First-principles data

Q: What does r2SCAN meta-GGA give for AuCu2VSe4 in P-42m?
A: The electron band mass is 1.54 m_0.